Simulation summary

Formula; Space group; Case; Method; Remark; Result
monoclinic ZrO2; #14; H_{i}–Sc_{Zr}, charge state -1, total spin 1/2, approximate point group C1; hybrid DFT (HSE06); this charge is never the stable one; "total spin-up minus spin-down population of the H atoms 0.06 electrons; total spin-up minus spin-down population of the O atoms 0.27 electrons; total spin-up minus spin-down population of the Sc atoms 0.01 electrons; total spin-up minus spin-down population of the Zr atoms 0.67 electrons"
initial complex of IrF6 with Ga(CH3)3 on the gas-phase ligand-exchange pathway to Ir(CH3)F5 + Ga(CH3)2F; -; quartet state; ωB97M-V//ωB97X-D3(BJ); "not checked against measurements; strong spin-orbit coupling is left out"; 298 K enthalpy referenced to the isolated reactants -179.6 kJ mol⁻¹
single platinum adatom on a bare TiC(100) surface; -; -; r²SCAN+rVV10; this method missed its lab check on metal adatoms; adsorption energy relative to the free atom (negative = bound) -4.847 eV
amorphous InGaZnO_x (In/Ga/Zn molar ratio 3/2/1); -; "O atom (bonded to 4 In; 3.95 Å from the defect) at an O vacancy holding one H (charge -1; as H on metal; the missing O was bonded to 2 In, 1 Ga and 1 Zn; nearest metals Ga at 2.1 Å, In at 2.1 Å, Zn at 2.5 Å, In at 2.5 Å and In at 3.6 Å)"; HSE06 on r²SCAN geometries; "such values missed their lab check; a learned potential made the glass; metals trap two of the electrons, and in HSE06 such forms are almost never as stable as charge +1; includes a lasting rearrangement of the glass"; ¹⁷O quadrupole coupling constant (C_Q) -2.37 MHz
CoSi2; Fm-3m; cleavage through a sheet of Zr on Co sites in the (111) plane, fluorite-type structure, 2.05 Zr per nm² or 1 per 4 primitive cells of the plane, neutral cell, cut between atomic planes 1.53 Å apart, with Si outermost on both sides; RPBE on rescaled r²SCAN geometries; not checked against measurements; "segregation energy per Zr atom from the bulk to the relaxed fracture surface (negative for an embrittler) -1.62 eV; relative change in relaxed work of separation with respect to the pure crystal -19.7 %; relaxed work of separation W_sep (both surfaces combined) 2.11 J/m²"
initially bare α-Al2O3(1-102), after replacing 0.8 O per nm² by S; -; reaction O(surface) + H2S(g) → S(surface) + H2O(g), surface area of 1.22 nm² per cell; RPA@PBEsol//r²SCAN+rVV10; not checked against measurements; coverage-averaged reaction energy, 0 → this coverage 0.68 eV
reaction C2H2* → 2 CH* on Al-terminated θ-CuAl2(001) precovered with 5.5 N per nm²; -; in-plane cell area 1.46 nm²; harmonic transition-state theory on optB88-vdW//rev-vdW-DF2; "the same calculation in rev-vdW-DF2 missed its lab check on clean surfaces' barriers; the barrier may be too high, as the path starts above the reactants' lowest state; the surface itself rearranges; the layer rearranges into a higher form than its reference, and a lower one may exist; any barrier to entering the layer is left out"; log10 of the reactive sticking probability at 300 °C, assuming no blocking by the layer 0.0
a-GaZnO (Ga:Zn = 2:1); -; "O atom (bonded to 1 Ga and 3 Zn; 2.41 Å from the defect) at an O vacancy with one H 2.3 Å away (charge -1; as H on metal; the missing O was bonded to 2 Ga and 1 Zn; the metals nearest to the vacant site are Zn at 1.2 Å, Ga at 1.7 Å, Ga at 2.5 Å, Ga at 3.0 Å and Ga at 3.1 Å)"; LAK on r²SCAN geometries; "such values missed their lab check; a learned potential made the glass; metals trap two of the electrons"; ¹⁷O quadrupole coupling constant (C_Q) -3.61 MHz
a-GaZnO (Ga:Zn = 1:2); -; "Zn atom (bonded to 4 O; 2.86 Å from the defect) at an O vacancy (charge +2; the missing O was bonded to 1 Ga and 3 Zn; nearest metals Zn at 2.1 Å, Ga at 2.3 Å, Zn at 2.5 Å, Zn at 2.7 Å and Zn at 2.9 Å)"; DFT (r2SCAN); "not checked against measurements; a learned potential made the glass; includes a lasting rearrangement of the glass; without the cell's charged background, about 0.2 eV higher per unit of positive charge; with the core hole its sign may differ"; "initial-state ΔBE(Zn 1s) vs. the Zn mean in the defect-free film 0.57 eV; initial-state Zn 1s core-level shift (CLS) from the same atom's binding energy in the pristine structure 0.21 eV"
Mo2C; #60; V_C–N complex, N coordinated by 6 Mo, vacancy formation energy included, N from NH3 releasing H2, removed C referenced to elemental C; RPBE on rescaled r²SCAN geometries; not checked against measurements; "solution energy without ZPE correction 0.89 eV; ΔE_sol (with r2SCAN ZPE correction) 0.48 eV"
F-adsorbed Pd(111) (θ = 3.8 F/nm², initially adsorbate-free surface); -; surface area of 0.79 nm² per cell; rev-vdW-DF2//r²SCAN+rVV10; "its electronic state is in doubt; r2SCAN+rVV10 missed its lab check on level shifts; r2SCAN+rVV10's magnetism here may be an artefact"; "electronic work function 6.34 eV; Φ(modified) − Φ(unmodified) 0.84 eV"
amorphous In-Ga-Zn oxide (In:Ga:Zn = 1:2:1); -; O atom (bonded to 2 In, 1 Ga and 1 Zn at 1.92 to 2.18 Å), defect-free, quenched sample 7; r²SCAN with semicore states; "such values missed their lab check; a learned potential made the glass; the sign means little, as η is near 1"; ¹⁷O quadrupole coupling constant (C_Q) -1.66 MHz